Calculated properties

Task: estimate the PET-OMat-S (machine-learned potential) result for a Mg3Se2S(010) slab [Cmc2_1] (film thickness 3.6 Å).
Answer: surface energy σ 0.4 J/m2

Q: What does RPBE give for an ordered W0.6Mo0.4(010) slab [Fmmm] (film thickness 8.9 Å) (remark: doubtful: it includes the strain energy of another functional's geometry)?
A: The surface energy σ is 3.1 J/m2.

Task: estimate the LDA result for an ordered Hf0.5Zr0.5C(110) slab [P4/mmm] (film thickness 4.6 Å) (remark: doubtful: it includes the strain energy of another functional's geometry).
Answer: surface energy σ 2.2 J/m2

Task: estimate the PET-OMat-S (machine-learned potential) result for a FeNi(010) slab [Cmmm] (film thickness 16.1 Å).
Answer: surface energy σ 2.4 J/m2

Q: What does MACE-MPA-0 (machine-learned potential) give for the (001) surface of Sr2PdO3 [Immm] (6.4 Å film)?
A: The surface energy σ is 0.7 J/m2.

Q: What does GGA-PBE give for a ZnCdSSe(11-20) slab [P3m1] (film thickness 6.1 Å)?
A: The surface energy σ is 0.2 J/m2.

Task: estimate the SevenNet-0 (machine-learned potential) result for a D0a AlCu3(100) slab (film thickness 4.2 Å).
Answer: surface energy σ 1.2 J/m2

Q: What does PET-OMat-S (machine-learned potential) give for a BaLi4N2(110) slab [I4_1/amd] (film thickness 6.8 Å)?
A: The surface energy σ is 1.1 J/m2.

Q: What does GGA-PBE give for an ordered Sn0.5Ge0.5O2(010) slab [Cmmm] (film thickness 6.6 Å) (remark: doubtful: it includes the strain energy of another functional's geometry)?
A: The surface energy σ is 0.7 J/m2.

Task: estimate the GGA-PBEsol result for a γ-CuTi(100) slab (film thickness 9.2 Å).
Answer: surface energy σ 2.3 J/m2

Q: What does GGA-PBE give for an IrWO4(010) slab [Cmmm] (film thickness 9.9 Å) (remark: doubtful: it includes the strain energy of another functional's geometry)?
A: The surface energy σ is 1.0 J/m2.

Task: estimate the GGA-PBEsol result for an α-CsCl(110) slab [Pm-3m] (film thickness 17.3 Å).
Answer: surface energy σ 0.2 J/m2

Q: What does r²SCAN give for an ordered InAs0.8Sb0.2(100) slab [I-4m2] (film thickness 4.4 Å) (remark: doubtful: it includes the strain energy of another functional's geometry)?
A: The surface energy σ is 0.4 J/m2.

Task: estimate the PET-MAD-S 1.6 (machine-learned potential) result for the (010) surface of RuVO4 [Cmmm] (13.1 Å film).
Answer: surface energy σ 0.7 J/m2

Task: estimate the WC result for a Sn2AuPd2(11-20) slab [P3m1] (film thickness 6.7 Å) (remark: doubtful: it includes the strain energy of another functional's geometry).
Answer: surface energy σ 1.0 J/m2

Q: What does PET-OMat-S (machine-learned potential) give for an orthorhombic PtGe(100) slab (film thickness 11.6 Å)?
A: The surface energy σ is 1.1 J/m2.

Q: What does PET-MAD-S 1.6 (machine-learned potential) give for the (110) surface of RuPt4 [I4/mmm] (3.9 Å film)?
A: The surface energy σ is 2.2 J/m2.

Task: estimate the GGA-PBE result for a Sn4As3(10-11) slab [R-3m] (film thickness 10.6 Å).
Answer: surface energy σ 0.5 J/m2

Task: estimate the AM05 result for a NiCoFe2(110) slab [P4/mmm] (film thickness 6.1 Å) (remark: doubtful: it includes the strain energy of another functional's geometry).
Answer: surface energy σ 2.6 J/m2

Task: estimate the GGA-PBEsol result for the (110) surface of Co2Ag [I4/mmm] (5.7 Å film).
Answer: surface energy σ 1.9 J/m2

Task: estimate the GGA-PBEsol result for an Al3Ni2Co(10-10) slab [P-3m1] (film thickness 10.5 Å).
Answer: surface energy σ 2.3 J/m2

Task: estimate the PW91 result for the (11-20) surface of delafossite CuRhO2 [R-3m] (6.1 Å film) (remark: doubtful: it includes the strain energy of another functional's geometry).
Answer: surface energy σ 1.4 J/m2

Task: estimate the PET-OMAD-S (machine-learned potential) result for the (0001) surface of WSn2 [P6222] (12.5 Å film).
Answer: surface energy σ 0.8 J/m2

Q: What does GGA-PBEsol give for a Cu2YGe2(100) slab [I4/mmm] (film thickness 8.0 Å)?
A: The surface energy σ is 1.6 J/m2.

Q: What does PET-OMAD-S (machine-learned potential) give for the (010) surface of C54 TiSi2 [Fddd] (6.1 Å film)?
A: The surface energy σ is 2.1 J/m2.

Q: What does GGA-PBEsol give for an ordered Hf0.5Ti0.5O2(100) slab [P-42_1m] (film thickness 4.7 Å)?
A: The surface energy σ is 1.0 J/m2.

Task: estimate the GGA-PBEsol result for the (001) surface of rock-salt AgCl [Fm-3m] (14.0 Å film) (remark: doubtful: it includes the strain energy of another functional's geometry).
Answer: surface energy σ 0.2 J/m2

Task: estimate the GGA-PBE result for a SrSi2(11-20) slab [P-3m1] (film thickness 7.9 Å) (remark: doubtful: it includes the strain energy of another functional's geometry).
Answer: surface energy σ 0.6 J/m2

Q: What does GGA-PBEsol give for the (10-10) surface of ZrSiC2 [P63mc] (8.5 Å film)?
A: The surface energy σ is 1.3 J/m2.

Q: What does r²SCAN give for the (100) surface of Au3In [Pmmn] (7.1 Å film) (remark: doubtful: it includes the strain energy of another functional's geometry)?
A: The surface energy σ is 0.7 J/m2.

Q: What does PET-OMat-S (machine-learned potential) give for an AlV2C MAX phase(10-10) slab [P6_3/mmc] (film thickness 10.1 Å)?
A: The surface energy σ is 2.9 J/m2.

Q: What does SCAN give for a dhcp Al(0001) slab (film thickness 16.4 Å) (remark: doubtful: it includes the strain energy of another functional's geometry)?
A: The surface energy σ is 1.0 J/m2.
When Al (Fm-3m) is measured, the mean surface energy is 0.98 J/m² (crystal-vapor).